CsCuC2 (P42/mmc), +1.5% uniaxial strain along [110]
functional: DFT (r2SCAN)
ε_s: 6.8

Sb3InSe2S2Te2 (Cm)
functional: r2SCAN+D3(BJ)
remark: doubtful
CBM effective mass: 0.20 m_e